Calculated properties

At the RPBE//rev-vdW-DF2 level, H2O* → OH* + H* on Ru(0001) precovered with 2.9 tmm nm⁻² (1.02 nm² cell, tmm: trimethylenemethane) (remark: it binds differently on the clean surface) shows a transition-state destabilization relative to the clean surface, both energies referenced to the gas (positive = less stable) of 0.49 eV.
According to r²SCAN+rVV10//rev-vdW-DF2, the reaction Cu(P(CH3)3)(acac)* → Cu(P(CH3)3)* + acac* on Al-terminated θ-CuAl2(001) precovered with 5.5 CH3 per nm² (1.83 nm² cell, acac: acetylacetonate) (remark: the same calculation in rev-vdW-DF2 missed its lab check on clean surfaces' barriers; the surface itself rearranges; the layer rearranges into a higher form than its reference, and a lower one may exist; only an estimate, as no saddle converged; the clean surface's value is doubtful) has a transition-state destabilization relative to the clean surface, both energies referenced to the gas (positive = less stable) of 0.71 eV.
According to RPBE//rev-vdW-DF2, the reaction TiF4* → TiF3* + F* on Al-terminated γ-TiAl(110) precovered with 6.6 C2H5 per nm² (cell cross-section 1.37 nm^2) (remark: the surface itself rearranges; the layer rearranges into a higher form than its reference, and a lower one may exist; may include a further rebuilding of the surface) has a transition-state destabilization relative to the clean surface, both energies referenced to the gas (positive = less stable) of 2.13 eV.
At the optB88-vdW//rev-vdW-DF2 level, the reaction Mo(CH2CHCH2)Cp(CO)2* → Mo(CH2CCH2)Cp(CO)2* + H* on Mo(321) precovered with 6.6 CO per nm² (cell cross-section 1.67 nm^2) (remark: the same calculation in rev-vdW-DF2 missed its lab check on clean surfaces' barriers; the barrier may be far too high, as the path may not begin at the reactant's lowest pose; the clean surface was searched harder than the layer) shows a transition-state destabilization relative to the clean surface, both energies referenced to the gas (positive = less stable) of 1.78 eV.
At the rev-vdW-DF2 level, the reaction SiCl* → Cl* + Si* on Ni-terminated δ-Ni2Si(100) (axes b < a < c) precovered with 15.3 Si per nm² (cell cross-section 1.05 nm^2) (remark: this method missed its lab check on clean surfaces' barriers; the barrier may be too high, as the path starts above the reactants' lowest state; the clean surface's value is doubtful) shows a transition-state destabilization relative to the clean surface, both energies referenced to the gas (positive = less stable) of 1.15 eV.
At the RPBE//rev-vdW-DF2 level, the reaction Rh(EtCp)(cod)* + O* → Rh(cyclo[C(CHCH3)CHCHCHCH])(cod)* + OH* on Rh(211) precovered with 7.9 O per nm² (1.78 nm² cell, cod: 1,5-cyclooctadiene) (remark: the layer rearranges into a higher form than its reference, and a lower one may exist; it binds differently on the clean surface; the clean surface's cell may differ in width) shows a transition-state destabilization relative to the clean surface, both energies referenced to the gas (positive = less stable) of 1.72 eV.
At the optB88-vdW//rev-vdW-DF2 level, the elementary step HCN* → CH* + N* on the Si-terminated (10-12) surface of NbSi2 at a preadsorbed Si coverage of 3.9 nm⁻² (cell cross-section 1.53 nm^2) (remark: the same calculation in rev-vdW-DF2 missed its lab check on clean surfaces' barriers; the search may have missed a lower arrangement of the layer; the clean surface was searched harder than the layer) shows a transition-state destabilization relative to the clean surface, both energies referenced to the gas (positive = less stable) of 0.71 eV.
According to r²SCAN+rVV10//rev-vdW-DF2, the surface reaction AlCl3(ads) → AlCl2(ads) + Cl(ads) on Al/Sc-terminated Al3Sc(111) initially covered with 7.7 Br adatoms per nm² (cell cross-section 1.16 nm^2) (remark: the same calculation in rev-vdW-DF2 missed its lab check on clean surfaces' barriers; the saddle has no imaginary mode on a rigid slab; it binds differently on the clean surface) has a transition-state destabilization relative to the clean surface, both energies referenced to the gas (positive = less stable) of 2.18 eV.
At the RPBE//rev-vdW-DF2 level, the reaction (CH3)2NNH2* → CH3N(CH2)NH2* + H* on Ir(111) precovered with 7.8 NH per nm² (1.03 nm² cell) (remark: the layer has a lower arrangement that the search missed; it binds differently on the clean surface) shows a transition-state destabilization relative to the clean surface, both energies referenced to the gas (positive = less stable) of 1.61 eV.
According to RPBE//rev-vdW-DF2, adsorbed SiH3CH3 splitting into adsorbed CH3 and adsorbed SiH3 on the Si-terminated (111) facet of NiSi2, precovered with 5.2 CH2CHCH2 nm⁻² (cell cross-section 1.15 nm^2) (remark: the layer has a lower arrangement that the search missed; the barrier may be too high, as the path starts above the reactants' lowest state; the layer rearranges into a higher form than its reference, and a lower one may exist; the search may have missed a lower arrangement of the layer; it binds differently on the clean surface) has a transition-state destabilization relative to the clean surface, both energies referenced to the gas (positive = less stable) of 2.30 eV.
At the r²SCAN+rVV10//rev-vdW-DF2 level, the reaction Ni(acac)2* → Ni(acac)* + acac* on Ni/Si-terminated NiSi(111) precovered with 7.8 Ni per nm² (1.54 nm² cell, acac: acetylacetonate) (remark: the same calculation in rev-vdW-DF2 missed its lab check on clean surfaces' barriers; the surface itself rearranges; DFT didn't follow the whole path; the clean surface's value is doubtful; it binds differently on the clean surface) shows a transition-state destabilization relative to the clean surface, both energies referenced to the gas (positive = less stable) of 0.96 eV.
At the r²SCAN+rVV10//rev-vdW-DF2 level, the reaction AlCl3* → AlCl2* + Cl* on Al/Ni-terminated NiAl(110) precovered with 1.2 iPr-dad per nm² (1.64 nm² cell, iPr-dad: 1,4-diisopropyl-1,4-diazabutadiene) (remark: the same calculation in rev-vdW-DF2 missed its lab check on clean surfaces' barriers; the clean surface's cell may differ in width) shows a transition-state destabilization relative to the clean surface, both energies referenced to the gas (positive = less stable) of -0.36 eV.